| Crystal | Space group | Case | Method | Depth of the V acceptor level from the nearest band edge [eV] |
|---|---|---|---|---|
| monoclinic Al₁₄P₈Te₉ | P2₁ | vanadium incorporated on the Al sublattice | derived from HSE06, and from the study of a defect (r2SCAN, against HSE06's band edges) | 0.45 |